{"formula": "Sn2Ge8Se5STe4", "sg": "Amm2", "xc": "HSE", "remark": "doubtful: it includes the strain energy of another functional's geometry", "mixing enthalpy with respect to I4mm SnGe4Se3Te2 and I4mm SnGe4S3Te2 [meV/atom]": -1.523}